Simulation summary

crystal  space group  system  functional  remark  result
Ru  Fm-3m  in compression along [110], other stresses relaxed  r2SCAN  -  lateral strain normal to both the load axis and [001] at 0.8% axial compression 0.0 %; lateral strain normal to both the load axis and [001] at 2% axial compression 0.0 %; lateral strain normal to both the load axis and [001] at 4% axial compression -0.1 %; lateral strain normal to both the load axis and [001] at 6% axial compression -0.1 %
SiO2  P41212  α-cristobalite structure, in tension along [110], other stresses relaxed  r2SCAN  the structure may change to another form before the highest stress; past the first instability in r2SCAN  transverse strain perpendicular to the loading direction and to [001] at 52.5% tensile strain -7.3 %; transverse strain perpendicular to the loading direction and to [001] at 53.8% tensile strain -8.2 %